[rev-vdW-DF2] reaction cyclo[CH(CH(CH3)2)CH2CH2CH(CH3)CH2CH2]* → cyclo[C(CH(CH3)2)CH2CH2CH(CH3)CH2CH2]* + H* on Ru(0001) (remark: not checked against measurements): reaction energy (each species adsorbed separately) = 0.18 eV
[optB88-vdW//rev-vdW-DF2] reaction Al(N(CH3)2)(CH3)2* → Al(CH3)2* + N(CH3)2* on Mo(111) (remark: this method puts whole depositions too far uphill): reaction energy (each species adsorbed separately) = 0.21 eV